Crystal  Symmetry  Functional  Calculated least direct gap [eV]
KAgCuBr5  C2/c  hybrid DFT (HSE06)  0.78
KLiCoCl4  P21/m  hybrid DFT (HSE06)  4.63